Calculated properties

crystal & symmetry & case & method & remark & substitution energy [eV] \\
\hline
triclinic Ba2Ag2Se3 & P-1 & point defect Pb_Ag (site 2 of 2), 1-in-8 replacement & DFT-PBEsol & - & 1.12 \\
monoclinic CsGaS3 & P2_1/c & point defect In_Ga, 1-in-8 replacement & DFT (LDA) & doubtful: it includes the strain energy of another functional's geometry & 0.66 \\
triclinic SnMoS2Se2 & P1 & point defect Cl_S (site 1 of 4), 1-in-12 replacement & DFT (LDA) & doubtful: it includes the strain energy of another functional's geometry & -1.36 \\
orthorhombic GaAl3N2Sb2 & Cmm2 & point defect S_Sb, 1-in-8 replacement & DFT (LDA) & doubtful: it includes the strain energy of another functional's geometry & -1.47 \\
orthorhombic TaV2Si6 & C222 & point defect Nb_Ta, 1-in-4 replacement & PET-OMAD-S (machine-learned potential) & - & -0.23 \\
triclinic Cd5Zn5S8Te2 & P1 & point defect Sb_Cd (site 5 of 5), 1-in-10 replacement & DFT-r2SCAN & - & 2.85 \\
orthorhombic CuAlSeTe & I2_12_12_1 & point defect Sb_Se, 1-in-8 replacement & DFT-HSE06 & doubtful: it includes the strain energy of another functional's geometry & 2.30 \\
Zn2SnO4 & Cmmm & S substituting for O (3-fold site), 1 in 16 & DFT-PBEsol & - & 2.84 \\